PBEsol predicts that tetragonal Hf2ZrRh (No. 123) has a density of states within about 0.4 eV of the Fermi energy of 0.962 states/eV per atom.

r2SCAN+D3(BJ) gives Sn substituting for In in ScInN2 (C2/c) (1 in 8) a computed largest energy gap near the Fermi level of 1.798 eV and a computed energy gap between occupied and unoccupied states of 0.000 eV.